r2SCAN predicts that MgBi$_{2}$ (space group Cmce) (spin-paired calculation) has a formation energy of -0.02 eV per atom.
r²SCAN+rVV10 gives MgSb$_{2}$F$_{12}$ (space group R$\bar{3}$) a V/N of 12.8 Å³ per atom.
Our DFT code (PBEsol) gives MoS2: monolayer MoS2 with 1 H added and 3 Mo removed, structure f3eee1 an E$_{rel}$ (start = 0) of -2.66 eV.
HSE06 gives ⅔ F + ⅓ H on diamond (111) at +1% strain a depth of the valence band maximum below the vacuum level of 7.30 eV and an electron affinity of 2.05 eV.
RPBE predicts that a (101)-oriented NdNi2Sb2 surface (space group P4/nmm) has an E$_{ads}$(O) from RPBE of -1.59 eV.
DD-RSH-CAM with spin-orbit coupling gives LiZn$_{2}$AlSe$_{4}$ (space group I$\bar{4}$) a theoretical difference between the lowest direct and fundamental band gaps (E$_{dir}$ − E$_{g}$) in DD-RSH-CAM of 0.00 eV.
HSE06 gives RbPbSnTe2Cl (space group Pmn21) a theoretical minimum direct energy gap of 1.10 eV, a density of 5.52 g/cm3 and a decomposition energy (negative if stable) of 20 meV/atom.
DD-r²SCANH with spin-orbit coupling gives YOBr (space group R$\bar{3}$m) a theoretical VBM–CBM gap of 5.94 eV.
r2SCAN predicts that Ba3Al3Si (space group Imm2) has a formation energy of -0.33 eV per atom.
HSE (33% exact exchange) defect energies in mass action predicts that 10^19.25 cm⁻³ Be-doped GaAs from growth at 900 °C and anion share 0.54 has a log₁₀ of the free-hole density n$_{h}$ in cm⁻³ of 19.25, a common logarithm of the compensating charge per cubic centimetre of 14.81, a base-10 logarithm of the equilibrium solubility in cm⁻³ of 20.22 and a dopant supersaturation of -0.466 eV.
r2SCAN predicts that the (01-18) surface of NaHf3P4 (space group R-3m) has a specific surface energy of 0.77 J/m².
VASP (PBEsol) predicts that 10^15.6 cm⁻³ Ti-doped WS$_{2}$ from growth at 900 °C and anion share 0 has a log₁₀ of the free-hole density n$_{h}$ in cm⁻³ of 15.44 and a dopant supersaturation of -0.483 eV.
PBE gives Ni$_{2}$B$_{2}$O (space group I4/mmm) a formation energy of -0.66 eV per atom.
r2SCAN predicts that ZnAl$_{2}$Rh$_{2}$O$_{7}$ (space group P6$_{3}$mc) has a theoretical minimum direct energy gap of 2.26 eV.
VASP (PBE) gives NV⁻ in 3C-SiC a spin-Hamiltonian parameter D of 1680 MHz and a non-axial zero-field splitting parameter E of 2.22 MHz.
RPBE with the computational hydrogen electrode predicts that Ir3Pt/Ru(0001) has an oxygen reduction overpotential of 0.949 V.
PBE predicts that a −1% strained surface of HCC–Si–CH$_{2}$–Si–OH dimers has a combined strain and steric hindrance energy of 0.51 eV per dimer and an ionization energy of 3.50 eV.
r2SCAN predicts that Zr$_{2}$Os$_{3}$Ir (space group R$\bar{3}$m) has a formation energy of -0.47 eV per atom.
r2SCAN predicts that Mg3(BO3)2 (space group R-3c) has a formation energy of -2.71 eV per atom.
r2SCAN gives the (201) face of BaTm$_{2}$NiO$_{5}$ (space group P4/mbm) (spin-paired calculation) a specific surface energy of 1.70 J/m².
r²SCAN+rVV10 gives TaReO$_{6}$ (space group P$\bar{1}$) (spin-paired calculation) a theoretical VBM–CBM gap of 1.60 eV.
r²SCAN+rVV10 gives HfZrBi (space group P4/nmm) a total magnetic moment per atom of 0.00 Bohr magnetons per atom.
the study of a defect (r²SCAN, against HSE06's band edges) gives B$_\text{Si}$ in PbSiO$_{3}$ (space group Pnma) a defect formation energy at mid-gap under the most favorable growth conditions of 0.64 eV.
PBEsol predicts that MgIrGa (space group Pnma) has a total magnetic moment per atom of 0.00 Bohr magnetons per atom.